First-principles data

A N self-interstitial in Sr7GeN6 (space group #60) (in equilibrium with the competing phases the host would decompose into) was studied in r2SCAN with HSE06 band edges (remark: further charges may be stable), where its formation energy at the VBM for charge state +3 equals -0.54 eV, its formation energy at the VBM for charge state +2 equals -0.14 eV and its formation energy at the VBM for charge state +1 equals -0.30 eV. Within r2SCAN+U+rVV10, MoS2Cl3 (space group #14) is found to have a density of states effective mass for electrons of 2.4 m_0, an effective DOS N_c (T = 300 K) of 9.3e+19 cm^-3, an energy distance to the next-lowest conduction band with the same spin orientation of 0.04 eV, a hole effective mass m_p* of 3.3 m_0, a m_dh* of 7.0 m_0 and a VB effective density of states at 300 K of 4.6e+20 cm^-3. Bi2Sn5S8 (space group #164) was studied in HSE06 with spin–orbit coupling, where its S_c (undoped, 300 K) equals 94 μV/K, its S_c (undoped, 600 K) equals 105 μV/K and its S_c (undoped, 900 K) equals 97 μV/K. Within r2SCAN, the 197Au Mössbauer spectrum of Ag5AuIn2 (space group #55) is found to have a Mössbauer quadrupole splitting of gold of -0.80 mm/s, a zz component of the Au electric-field-gradient tensor in its principal axis system of -6.97 ×10²¹ V/m² and an asymmetry parameter η of the Au EFG tensor of 0.72. V4WMn (space group #10) was studied in r2SCAN with spin–orbit coupling, where its MCA constant equals 0.11 MJ/m³ and its magnetic anisotropy energy (MAE) equals 0.012 meV per magnetic atom. Substitutional Co on the U site in potassium monouranate (K2UO4) (space group #139) (in the growth limit that most favours this defect) was studied in r2SCAN with HSE06 band edges, where its formation energy with the Fermi level at midgap equals 2.14 eV. Substitutional Ir on the Al site in amorphous AlN (mean value for the sites sampled) was studied in HSE06 (remark: this method missed its lab check in oxides; a learned potential made the glass; only 3 of 6 sites gave a value), where its vertical (Franck–Condon) +1 → +2 transition level above the VBM equals -0.14 eV and its unrelaxed charge transition level, energy below E_CBM, +1 → +2 in the +1 geometry equals 3.69 eV. Within r2SCAN with spin–orbit coupling, Mn2SnF6 (space group C2/m) is found to have a manganese orbital moment m_orb for the [1 −0.47 0.93] spin direction of 0.002 μB and a manganese orbital moment m_orb for the [−0.10 0.69 1] spin direction of 0.002 μB. Substitutional vanadium on the In site in In2MoO6 (space group #136) was studied in r2SCAN with HSE06 band edges (remark: further charges may be stable; Its formation energy is below zero at every Fermi level, so either the crystal takes up this defect in bulk, or a competing phase that would limit it isn't listed), where its double donor level (+/2+) below E_c equals 0.16 eV. Ag2TcBr4F2 (space group P-1) was studied in r2SCAN+rVV10, where its E(VB) − E(VB−1) in the spin channel of the valence-band maximum equals 0.10 eV. V3CrIn2C2 (space group #156) was studied in r2SCAN with spin–orbit coupling, where its MCA constant equals 0.077 MJ/m³ and its magnetic anisotropy energy (MAE) equals 0.026 meV per magnetic atom. Within r2SCAN+rVV10, K8Br4Cl3 (space group #12) is found to have a density of states effective mass for electrons of 0.85 m_0, an effective DOS N_c (T = 300 K) of 2e+19 cm^-3, an energy distance to the next-lowest conduction band with the same spin orientation of 1.15 eV, a hole effective mass m_p* of 3.9 m_0, a m_dh* of 3.4 m_0 and a VB effective density of states at 300 K of 1.6e+20 cm^-3. PtTe2 on ZnO(000-1) was studied in r2SCAN, where its energy per unit interface area equals 1.17 J/m². The 193Ir Mössbauer spectrum of Ti4IrAg (space group #123) was studied in r2SCAN, where its Mössbauer quadrupole splitting of iridium equals -1.02 mm/s, its zz component of the Ir electric-field-gradient tensor in its principal axis system equals -6.62 ×10²¹ V/m² and its asymmetry parameter η of the Ir EFG tensor equals 0.00. Within HSE06, substitutional Gd on the Hg site in CuHg2AlTe4 (space group #31) (remark: 4f levels left out) is found to have a transition level (−/+) above E_v of 0.89 eV and a transition level (−/+) below E_c of 0.12 eV. Within HSE06, substitutional Br on the Se site in 3R-molybdenum(IV) selenide (space group #160) (3a position with (x, y, z) = (0, 0, 0.42)) is found to have a donor level (0/+) above E_v of 1.10 eV and a donor ionization energy (0/+) of 0.31 eV. Li3IrF7 (space group #8) was studied in r2SCAN, where its calculated band gap with SOC equals 0.85 eV. Within r2SCAN+rVV10, Rb2BiAuCl6 (space group #1) is found to have a magnitude of the Au quadrupole coupling constant of 494 MHz and a highest nuclear quadrupole resonance frequency of gold of 248 MHz. yttrium polyphosphate (YP3O9) (space group #9) was studied in r2SCAN, where its rms atomic displacement of yttrium per Cartesian direction at 298 K equals 0.089 angstrom, its rms atomic displacement of phosphorus per Cartesian direction at 298 K equals 0.093 angstrom and its rms atomic displacement of oxygen per Cartesian direction at 298 K equals 0.130 angstrom. CuPtF6 (space group Cc) was studied in r2SCAN, where its rms atomic displacement of copper per Cartesian direction at 0 K equals 0.042 angstrom, its rms atomic displacement of platinum per Cartesian direction at 0 K equals 0.030 angstrom and its rms atomic displacement of fluorine per Cartesian direction at 0 K equals 0.062 angstrom. CaAuZn2Al (space group Imm2) was studied in r2SCAN, where its zz component of the Au electric-field-gradient tensor in its principal axis system equals -10.3 ×10²¹ V/m² and its asymmetry parameter η of the Au EFG tensor equals 0.36. double perovskite Cs2TlAgBr6 (HSE06-optimized structure) was studied in G0W0 from HSE06, where its calculated smallest direct band-gap energy E_g,dir equals 0.87 eV. Experiment gives Cs2TlAgBr6 (Fm-3m) a band gap of 0.95 eV (double perovskite, direct, parity-forbidden transition). Within r2SCAN, NiPdAu2 (space group #123) is found to have a zz component of the Au electric-field-gradient tensor in its principal axis system of -1.83 ×10²¹ V/m², an asymmetry parameter η of the Au EFG tensor of 0.62, a magnitude of the Au quadrupole coupling constant of 24.1 MHz and a highest nuclear quadrupole resonance frequency of gold of 12.8 MHz. Within r2SCAN with spin–orbit coupling, PtSi3P2 (space group P1) (remark: The undoped crystal's own electrons and holes change the coefficient by 10 μV/K or more up to 10¹⁹ per cm³ at 900 K, and the second set's often at heavier doping and lower temperature too. Those values hang on the gap, and on giving electrons and holes the same relaxation time. r2SCAN usually makes a gap too narrow. HSE06 gives these bands a gap of 1.00 eV) is found to have an intrinsic thermopower along the most conductive direction at 300 K of -311 μV/K, a S (undoped, second-best conducting axis, 300 K) of -349 μV/K and a S (undoped, second-best conducting axis, 900 K) of 106 μV/K. WCrNiIr (space group #47) was studied in r2SCAN, where its magnitude of the Ir quadrupole coupling constant equals 229 MHz and its highest nuclear quadrupole resonance frequency of iridium equals 115 MHz. Na2Ag(CO3)2 (space group #14) was studied in r2SCAN shifted to the HSE06 gap, where its direct absorption edge (α = 10 μm⁻¹) equals 2.26 eV. PtSbTe (space group #31) was studied in r2SCAN+rVV10, where its zz component of the Pt electric-field-gradient tensor in its principal axis system equals -4.92 ×10²¹ V/m² and its asymmetry parameter η of the Pt EFG tensor equals 0.60. Within r2SCAN+rVV10, Cs2NaAuBr6 (space group I4/mmm) is found to have a zz component of the Au electric-field-gradient tensor in its principal axis system of -15.4 ×10²¹ V/m², an asymmetry parameter η of the Au EFG tensor of 0.00, a magnitude of the Au quadrupole coupling constant of 204 MHz and a highest nuclear quadrupole resonance frequency of gold of 102 MHz. MnPd5In2 (space group #69) was studied in r2SCAN with spin–orbit coupling, where its MCA constant equals 0.038 MJ/m³ and its magnetic anisotropy energy (MAE) equals 0.031 meV per magnetic atom. Within r2SCAN with spin–orbit coupling, Mn4NiPt5 (space group Pmmm) is found to have a MCA constant of 4.49 MJ/m³ and a magnetic anisotropy energy (MAE) of 0.80 meV per magnetic atom. TiV4Fe (space group C2/m) was studied in r2SCAN with spin–orbit coupling, where its Ti orbital moment for magnetization along the b axis equals -0.001 μB, its Fe orbital moment for magnetization along the b axis equals 0.035 μB, its m_orb(Ti) for M ∥ [101] equals -0.002 μB and its m_orb(Fe) for M ∥ [101] equals 0.035 μB. Within r2SCAN, the 197Au Mössbauer spectrum of Ta4AuC2P (space group #187) is found to have a Mössbauer quadrupole splitting of gold of -4.24 mm/s, a zz component of the Au electric-field-gradient tensor in its principal axis system of -39.9 ×10²¹ V/m² and an asymmetry parameter η of the Au EFG tensor of 0.00.